First-principles data

formula & symmetry & functional & remark & mixing enthalpy with respect to C2 Cu2Sn2P3Sb and C2 Cu2Sn2As3Sb [meV per atom] \\
\hline
Cu2Sn2AsP2Sb & C2 & HSE06 & doubtful: it includes the strain energy of another functional's geometry & -3.379 \\